Q: What does HSE06-D3//r2SCAN+rVV10 give for β-phase Si3N4(0001) with 6.0 NH2 and 6.0 NH per square nanometre and H2Se adsorbed on it (adsorbed without dissociation, 0.67/nm²) (remark: not checked against measurements; at best metastable, as a reacted form is lower in r2SCAN+rVV10)?
A: The ΔE_ads (negative means binding) is -0.37 eV.

Q: What does r2SCAN-D4//ωB97X-D3(BJ) give for the EI fragmentation TiF(OH) + e⁻ → [OH]⁺ + TiF + 2e⁻ (gas phase) (remark: not checked against measurements)?
A: The thermodynamic threshold energy at 0 K is 18.16 eV.

Task: estimate the r2SCAN+rVV10 result for polar orthorhombic (Pca21) HfO2 with Dy on 6.25% of the cation sites and compensating vacancies on 1.56% of the O sites (stress-free, one quasi-random Hf30Dy2O63 cell, uniform polarization reversal through the tetragonal structure) (remark: the tetragonal structure is distorted; 4f levels left out).
Answer: V/N_cation at the transition state 33.55 Å^3 and calculated VBM–CBM gap (at the transition state) 4.34 eV

Q: What does rev-vdW-DF2 give for the surface reaction CO2_ads → CO_ads + O_ads on NiSi(111), Ni/Si termination?
A: The transition-state O–C bond length for the bond being broken is 1.87 Å, the magnitude of the TS imaginary frequency with the slab atoms held fixed is 296 1/cm, the net adsorbate charge at the transition state from Bader analysis is -1.35 e and the zero-point energy correction to the forward activation energy is -0.05 eV.

Q: What does PBE0-D3(BJ)//ωB97X-D3(BJ) give for the gas-phase dissociation GeCl3(OEt) → GeCl3 + OEt (remark: not checked against measurements; a structure keeps a stray imaginary mode)?
A: The ΔE_diss(0 K) is 3.40 eV.

Q: What does LAK give for Sc2Rh5GaB2 [P4/mbm] (r2SCAN structure)?
A: The ⟨v_F⟩ is 3.91 ×10⁵ m/s.

Task: estimate the DFT-r2SCAN result for a Si atom (bonded to 5 O at 1.71 to 1.90 Å and 1 N at 1.98 Å; bonded to the added O; 2.1 Å into the amorphous SiO2 from the electrode's outer plane) at interstitial O (2.0 Å into the amorphous SiO2 from the electrode's outer plane) in a stack of amorphous SiO2 between TiN(001) electrodes with 1.7 more O per nm² (remark: one small model of the interface).
Answer: ground-state Bader charge of Si 3.31 e and electron gain Δn at the core-hole site (bands within ~1 eV of E_F) 0.06

Q: What does ωB97X-D3(BJ) give for gaseous IrOF (name: fluorooxoiridium)?
A: The harmonic frequency 1 of 4 (lowest to highest) is 94 1/cm, the harmonic frequency 2 of 4 (lowest to highest) is 98 1/cm, the harmonic frequency 3 of 4 (lowest to highest) is 742 1/cm and the harmonic frequency 4 of 4 (lowest to highest) is 1155 1/cm.

Q: What does r2SCAN + transition-state theory with a kT/h prefactor give for V_N near the Si3N4/GaN interface on the polar faces of GaN (6.0 Å into the GaN from interface 2, the N face, (000-1), of GaN against Si3N4, total charge +2, reaction: H in the N vacancy → the vacancy + H on a nearby anion) (remark: one path at one site in one model; not checked against measurements)?
A: The log10 of the ZPE-corrected forward rate constant in s⁻¹ at 125 °C is -14.8 and the log10 of the ZPE-corrected forward rate constant in s⁻¹ at 400 °C is -3.3.

Q: What does PBEsol (partly with r2SCAN force constants) + T-matrix and Boltzmann transport give for a chromium atom occupying a carbon lattice site in 3C-SiC [F-43m, #216] (charge state +1, 3 unpaired electrons, off-site Cr resembling a vacancy-interstitial pair, free-carrier scattering neglected) (remark: the same calculation in r2SCAN missed its lab check on dopants that give free carriers; the defect's scattering is probably a little low; leaves out scattering by the defect's spin or reorientation; may not be converged in the phonon mesh)?
A: The κ_ph (T = 300 K, n_def = 1 × 10¹⁷ cm⁻³) is 480 W/m-K, the lattice thermal conductivity at 300 K for a defect concentration of 1 × 10¹⁸ cm⁻³ is 460 W/m-K, the κ_lat(300 K) at a defect concentration of 1×10¹⁹ cm⁻³ is 345 W/m-K and the lattice thermal conductivity at 300 K for a defect concentration of 1 × 10²⁰ cm⁻³ is 141 W/m-K.

Q: What does harmonic transition-state theory on optB88-vdW//rev-vdW-DF2 give for the reaction Al(C2H5)(Cp)* → Al(Cp)* + C2H5* on Al-terminated Al3Ta(110) (remark: the same calculation in rev-vdW-DF2 missed its lab check on barriers; no saddle was found on the path)?
A: The lg(k_fwd/s⁻¹) at 200 °C is 10.6, the lg(k_fwd/s⁻¹) at 300 °C is 11.0, the lg(k_fwd/s⁻¹) at 400 °C is 11.4 and the log10 of the backward rate constant in site⁻¹ s⁻¹ at 300 °C and unit coverages is 11.5.

Task: estimate the LAK on r2SCAN geometries result for a Zn atom (neighbours O at 1.94, 1.94, 2.02 and 2.04 Å; nearest metal Zn at 3.04 Å; 4.36 Å from the defect) at interstitial H (charge 0; as H on metal; nearest metals Zn at 1.7 Å, In at 2.5 Å, Zn at 3.1 Å, In at 3.1 Å and In at 3.3 Å) in amorphous In-Ga-Zn-O (In:Ga:Zn = 5:1:6) (remark: a learned potential made the glass; the structure isn't a minimum in HSE06; the isotropic part lacks core polarization; this form is never the stable one in HSE06).
Answer: a_iso(⁶⁷Zn) -3.8 MHz, principal value of A(⁶⁷Zn) with the smallest magnitude -1.8 MHz, ⁶⁷Zn HFC tensor principal value of intermediate magnitude -4.1 MHz and zinc-67 principal hyperfine parameter A of largest magnitude -5.5 MHz